Simulation summary

4H-SiC (space group P6₃mc) with 0.781% of the Si atoms replaced by Bi (3.8×10²⁰ cm⁻³), periodic array of neutral dopants, site beside 4 C (quasi-cubic), at the undoped r2SCAN lattice, a competing form, moved to the site beside 4 C (hexagonal), site symmetry 3m by r2SCAN (remark: not checked against measurements) -> energy relative to the preferred form with site symmetry 3m 0.09 eV, mean nearest-neighbor distance of Bi 2.146 Å, shortest nearest-neighbor distance of Bi 2.144 Å, longest nearest-neighbor distance of Bi 2.151 Å, displacement of Bi from the lattice site 0.00 Å
R3m InGaZnO<sub>4</sub> with Hf substituted for 4% of the In atoms (4.9×10²⁰ cm⁻³), crystal with Ga and Zn in separate layers, periodic array of neutral dopants, at the undoped r2SCAN lattice, a competing form, site symmetry 3m by r2SCAN (remark: not checked against measurements) -> energy relative to the preferred form with site symmetry 3m 0.00 eV, mean nearest-neighbor distance of Hf 2.103 Å, shortest nearest-neighbor distance of Hf 2.099 Å, longest nearest-neighbor distance of Hf 2.106 Å, displacement of Hf from the lattice site 0.04 Å